half-Heusler DyNiSb by revPBE+D3 → formation energy -0.95 eV per atom